Simulation summary

When Ag$_\text{Si}$ in low quartz (O$_2$Si) (charge +1, spin 1, about C1 symmetry, nucleus: O with 1 Si at 1.63 Å and 1 Ag at 1.89 Å, 2.88 Å from the atom with the most spin) is calculated with HSE06 hybrid DFT (remark: a lower, rearranged state exists; may be spin-contaminated), the site-projected net spin of p character (PAW sphere) is -0.216 electrons. We ran r2SCAN+rVV10 on the reaction Si(SiH3)4(g) → Si(SiH3)3* + SiH3* (dissociative adsorption; the two halves go to facing atoms of two dimer rows) at whichever two nearby dimer atoms give the lowest path (bare Ge and bare Ge) on clean Ge(001)-2×1 (2.56 nm² cell) (remark: this method missed its lab check on barriers) and found that its activation energy from the adsorbed state is 0.77 eV, its saddle-point energy relative to the separated reactants is -0.19 eV, its ΔE‡_rev is 1.85 eV and its overall reaction barrier, maximum energy rise from any state to a subsequent state is 0.77 eV.